formula, space group, system, method, remark, W–O nearest-neighbour bond length for charge +6 [angstrom], W–O nearest-neighbour bond length for charge +5 [angstrom]
Al2MgO4 spinel, Fd-3m, W_i, HSE, the guest may have taken a host atom's site, 1.83, 1.84